Simulation summary

crystal & symmetry & system & theory & result \\
\hline
BaCaAu$_{6}$Ga$_{2}$ & P4mm, tetragonal & 1 + 1 superlattice & vdW-DF-cx & density of states within about 0.4 eV of the Fermi level 0.417 states/eV per atom \\
CaCe3S4 & Cmmm & - & TM & magnetic moment 0.35 μB per atom \\